DFT results

crystal	system	functional	Rh(4d) character of the attached electron's orbital at the anion's equilibrium geometry [%]	C(2p) character of the attached electron's orbital at the anion's equilibrium geometry [%]	N(2p) character of the attached electron's orbital at the anion's equilibrium geometry [%]	r<sub>rms</sub> of the extra electron's orbital in the relaxed anion [Å]
gaseous RhCp(NCMe)	name: (acetonitrile)(cyclopentadienyl)rhodium	ωB97M-V//ωB97X-D3(BJ)	59	32	7	1.8